Calculations on a F substitutional on O complexed with an Al substitutional on Y (FO–AlY) in cubic Y2O3 (Ia-3, cubic) (charge +1, on the Y site with 6 O at 2.25 to 2.33 Å, atom: Y with 5 O at 2.21 to 2.41 Å and 1 F at 2.31 Å, 2.3 Å from the defect) with PBEsol ΔSCF on r2SCAN geometries (remark: such values missed their lab check, which had only other elements) yield an Y 3d XPS chemical shift vs. the equivalent site in the defect-free crystal of 0.65 eV and an Y 3d binding energy minus its site-averaged value in the defect-free lattice of 0.72 eV. Calculations on an Y substitutional on Zr complexed with a W substitutional on Hf (YZr–WHf) in ordered Hf0.5Zr0.5O2 (Pc, monoclinic) (polar orthorhombic phase, Hf and Zr in alternate (001) planes, charge +1, atom: Y with 8 O at 2.21 to 3.00 Å, part of the defect) with HSE06 ΔSCF on r2SCAN geometries (remark: such values missed their lab check, which had only other elements) yield an Y 3d core-level shift with respect to Y_Hf in the -1 charge state of 0.51 eV.